First-principles data

## monoclinic HfO2 [P21/c], Zr on Hf's site next to interstitial N, charge +1, atom: Zr with 7 O at 2.12 to 2.23 Å and 1 N at 2.16 Å, part of the defect
HSE06 ΔSCF on r2SCAN geometries results
remark: such values missed their lab check, which had only other elements
core-level Zr 3d binding-energy shift (relative to Zr on Hf's site at charge 0): 0.01 eV

## zircon (ZrSiO4), Zr-site La, charge -1, atom: Zr with 8 O at 2.12 to 2.39 Å, 3.7 Å from the defect
PBEsol ΔSCF on r2SCAN geometries results
remark: such values missed their lab check, which had only other elements
core-level Zr 3d binding-energy shift (relative to the perfect crystal): -0.27 eV